First-principles data

DFT (PBEsol) predicts that the band of the Si-O stretch of O bonded to Mg and Si (the lower in wavenumber of 2 such; one mode per cell) at the reacting site before the step Mg-O-H* + Hf(NMe2)4 → Mg-O-Hf(NMe2)3* + HNMe2 (earlier: MgCp2 binds at O-H and loses Cp as CpH, then H2O replaces the grafted group's Cp with OH, releasing CpH) on SiO2(101) (α-cristobalite, 4.9 single silanols/nm²) (A_cell = 1.6 nm²) (remark: other bonds also changed, which the equation doesn't show) has a mean length of the stretching bonds of 1.591 Å.